Computed values

Task: estimate the r²SCAN result for sulfur substituting for oxygen in La5Si3O in Fmmm, orthorhombic (1 in 4) (remark: doubtful: two programs disagree under PBEsol).
Answer: ΔE_sub 2.9 eV

Q: What does GGA-PBEsol give for cadmium substituting for indium (11-fold site) in In3Y2 in Fdd2, orthorhombic (1 in 18)?
A: The density of states N(E) averaged over approximately EF ± 0.4 eV is 0.713 states/eV per atom.

Task: estimate the PET-OMat-S+D3(BJ) (machine-learned potential) result for a sheet of BiSbTe3 in R3m (1 layer).
Answer: heat of formation -0.1 eV per atom

Q: What does r²SCAN give for antimony substituting for tin in SnNb5 in C2/m, monoclinic (1 in 4)?
A: The cell length a is 4.605 Å, the cell parameter along the b axis is 13.81 Å, the c is 3.493 Å, the mean dopant–neighbour distance over the 14 closest atoms is 3.088 Å and the change in average atomic volume is -0.015 %.

Q: What does r²SCAN give for the CoLaGe3 (100) surface in I4mm, tetragonal (8.6 Å film)?
A: The average nearest-neighbor distance ⟨dNN⟩ is 2.473 Å, the distance between the top and bottom atomic planes of the slab is 6.677 Å and the minimum nearest-neighbour distance is 2.249 Å.

Task: estimate the GGA-PBEsol result for a neutral Sb-on-As antisite in Y6As2SbBi3 in P-1 (36-atom cell).
Answer: density of states N(E) averaged over approximately EF ± 0.4 eV 0.196 states/eV per atom

Task: estimate the HSE result for Mn5FeGeGa in Amm2 (remark: doubtful).
Answer: volume 16 Å3/atom

Task: estimate the r²SCAN result for Sr2Ag5Al3 in C222.
Answer: density of states N(E) averaged over approximately EF ± 0.4 eV 0.316 states/eV per atom

Q: What does PBEsol+D3(BJ) give for GaInSrBaO5 in Cm, monoclinic (remark: doubtful: it includes the strain energy of another functional's geometry)?
A: The heat of formation is -2.4 eV per atom.

Q: What does HSE give for a (100) film of CuCaP2 (about 10 Å thick (on the ordered crystal's own axes), with Y for the outermost Ca)?
A: The magnetization M is 0.0 Bohr magnetons per atom.

Task: estimate the r2SCAN+rVV10 result for cadmium substituting for palladium (site 2 of 3) in vysotskite (PdS) in P42/m, tetragonal (1 in 16).
Answer: ΔE_sub 0.1 eV

Task: estimate the r2SCAN+SOC result for the neutral gold vacancy in Au2RhBa5 in Pbam, orthorhombic (32-atom cell, from the pure elements) (remark: doubtful: it includes the strain energy of another functional's geometry).
Answer: defect formation energy 1.6 eV

Task: estimate the vdW-DF-cx result for a sheet of SiTe in C2, monoclinic (2 layers).
Answer: ionisation energy 4.2 eV

Task: estimate the r²SCAN result for NiCo3Mn4 in P4/mmm, tetragonal.
Answer: volume 12 Å3/atom

Q: What does HSE give for the Na6AsBi (11-20) surface in P-6m2, hexagonal (5.2 Å film)?
A: The average nearest-neighbor distance ⟨dNN⟩ is 2.966 Å, the distance between the top and bottom atomic planes of the slab is 3.276 Å and the minimum nearest-neighbour distance is 2.840 Å.

Q: What does PBEsol+D3(BJ) give for a sheet of HgHI in P1, triclinic (2 layers) (remark: doubtful)?
A: The hole effective mass (harmonic mean over directions) is 4.475 m₀.